DFT (r2SCAN) run on BaAg6Au6 (Immm) finished: mean Bader charge (Ba) = 1.39 e, mean Bader charge (Ag) = 0.10 e, mean Bader charge (Au) = -0.33 e
DFT (r2SCAN) run on AuCu₅Pd₆ (Cmmm) finished: mean Bader charge (Pd) = -0.19 e, mean Bader charge (Cu) = 0.28 e, mean Bader charge (Au) = -0.22 e
DFT (r2SCAN) run on LaAuGa2 (Cmcm) finished: mean Bader charge (La) = 1.58 e, mean Bader charge (Au) = -1.36 e, mean Bader charge (Ga) = -0.11 e
DFT (r2SCAN) run on BBe₅Ni₆ (Cmmm) finished: mean Bader charge (Ni) = -1.26 e, mean Bader charge (Be) = 1.57 e, mean Bader charge (B) = -0.29 e